Simulation summary

Task: estimate the PBEsol+SOC result for AgF₆PdRb₂ in Fm3̄m, No. 225 (remark: doubtful: a missing or small moment may come from starting with too little spin, or none).
Answer: DOS near EF (about ±0.2 eV) 0.376 states/eV per atom